| Crystal | Space group | Method | 248 nm k value of the film | Refractive index n of the film at 248 nm |
|---|---|---|---|---|
| trigonal Sn3Te2Se | #164 | r²SCAN+rVV10, with independent particles | 1.99 | 0.67 |
| 1T-TiS2 | P-3m1 | r²SCAN, with independent particles | 2.37 | 2.26 |
| LaHg2 | P6/mmm | r²SCAN+D4, with independent particles | 2.12 | 1.46 |
| hexagonal Ti2GaN | #194 | r²SCAN, with independent particles | 2.44 | 2.72 |
| trigonal NiTiTeO6 | #163 | r²SCAN+U with the gap of HSE06, with independent particles | 0.64 | 2.70 |
| cubic SrTiO3 | #221 | r²SCAN+U with the gap of HSE06, with independent particles | 0.80 | 2.88 |
| rhombohedral Sb16Se3 | #166 | r²SCAN+rVV10, with independent particles | 2.17 | 1.11 |
| hexagonal AcIn5 | #191 | r²SCAN, with independent particles | 2.51 | 0.78 |
| ScAl2 | I41/amd | r²SCAN, with independent particles | 2.78 | 2.14 |
| tetragonal Pd5CuP | #123 | r²SCAN, with independent particles | 1.87 | 1.36 |
| trigonal Er3AsS2 | #164 | r²SCAN, with independent particles | 1.30 | 2.41 |
| PuPb2 | I41/amd | r²SCAN, with independent particles | 2.46 | 1.48 |